Calculated properties

Q: What does r²SCAN give for M'-yttrium orthotantalate?
A: The static dielectric constant is 15.9.

Task: estimate the r²SCAN result for YPaO4 (I41/amd).
Answer: static dielectric constant 22.2

Task: estimate the r²SCAN result for Sc2HfO5 (P-1).
Answer: static dielectric constant 20.1

Task: estimate the HSE result for Tb2Hf2O7 (Ama2).
Answer: static dielectric constant 21.4

Task: estimate the r²SCAN result for BiAlO3 (Pcca).
Answer: static dielectric constant 25.4
Measurements on BiAlO3 (rhombohedral, R3c) find a static permittivity of 94.2 (ceramic, 298 K).

Task: estimate the r²SCAN result for Tl2W2O7 (P21/c).
Answer: static dielectric constant 27.8

Q: What does HSE give for HfTi2O6 (Pnma)?
A: The static dielectric constant is 39.2.

Q: What does r²SCAN give for Zr(TeO3)2 (P21/c)?
A: The static dielectric constant is 16.8.

Task: estimate the HSE result for neodymium pyrosilicate (P-1).
Answer: static dielectric constant 12.9

Task: estimate the HSE result for La2Si2O7 (P21/c).
Answer: static dielectric constant 13.9

Q: What does r²SCAN give for wolframite-type scandium orthotantalate (P2/c)?
A: The static dielectric constant is 22.2.

Task: estimate the HSEsol result for Ba5Sr2O5(O2)2 (I4/mmm).
Answer: static dielectric constant 29.5

Q: What does r²SCAN give for La2WO6 (C2/c)?
A: The static dielectric constant is 17.8.

Task: estimate the r²SCAN, with HSE06's ε∞ result for Ba2SrIrO6 (C2/m).
Answer: static dielectric constant 19.6

Task: estimate the r²SCAN, with PBEsol's ε∞ result for GdSn22SbO48 (Cmm2).
Answer: static dielectric constant 12.4

Task: estimate the r²SCAN, with HSE06's ε∞ result for Gd2ZrO5 (Cmcm).
Answer: static dielectric constant 12.9